hydroxylated monoclinic HfO2(-111), with 2.3 terminal OH and 2.3 bridging OH per nm², tricarbonyl(trimethylenemethane)ruthenium adsorbed on a full inhibitor layer of (dimethylamino)trimethylsilane (bound by SiMe3(NMe2) + H* → SiC3H9* + C2H7N; 3.1 per nm²), less one molecule per cell,, 1.31 nm² cell by r2SCAN+rVV10 (remark: not checked against measurements; the reference layer relaxed to a lower form) => molecular ΔE_ads (negative for binding) -0.66 eV
clean Co(0001), HfCl4 adsorbed on a full inhibitor layer of trimethoxy(propyl)silane (bound by Si(nPr)(OMe)3 → SiC6H15O3* + ½ H2; 1.4 per nm²), less one molecule per cell,, 1.47 nm² cell by r2SCAN+rVV10 (remark: not checked against measurements; the inhibitors move aside, over an unknown barrier) => molecular ΔE_ads (negative for binding) -2.35 eV